Calculated properties

zircon-type YVO₄; HSE06; computed minimum direct band gap: 4.59 eV [experiment: band gap 3.8 eV]
aragonite-type SrCO₃; rev-vdW-DF2; enthalpy of formation: -2.4 eV/atom [experiment: formation enthalpy -291.4 kcal/mol (strontianite)]